Calculated properties

With GLLB-SC, we obtain for Ge2Bi3SbTe8 in Pm a theoretical smallest valence-to-conduction band gap at the same k-point of 0.849 eV.